{"compound": "adsorbate-free Mo(110) against non-crystalline Si3N4 with 4.3 NH2 and 4.3 NH per square nanometre", "system": "initial uptake of MoCl5 after the inhibitor pyrrole (100 Pa; a full layer wherever it stays), p_precursor = 10 Pa", "method": "transition-state theory on rev-vdW-DF2//r2SCAN+rVV10 (no better than guessing on published processes)", "remark": "this method missed its lab check on sticking probabilities; first steps on ideal surfaces, not a film's selectivity; one patch of a glass that a learned potential made; the limits are for a further step that takes 1 s or no time; the slab has a lower form; this approach missed its lab check on selectivity; uptake on Mo(110) is rough; uptake on Si3N4 is rough", "lower bound on log10 of the ratio of uptake rates, Mo(110) to Si3N4, at 250 °C": -2.6, "lower bound on log10 of the ratio of uptake rates, Mo(110) to Si3N4, at 400 °C": -5.2, "lower bound on log10 of the ratio of uptake rates, Mo(110) to Si3N4, at 550 °C": -7.6, "upper limit of log10 of the uptake rate on Mo(110) over that on Si3N4 at 250 °C": 0.0, "upper limit of log10 of the uptake rate on Mo(110) over that on Si3N4 at 400 °C": -2.4, "upper limit of log10 of the uptake rate on Mo(110) over that on Si3N4 at 550 °C": -1.8}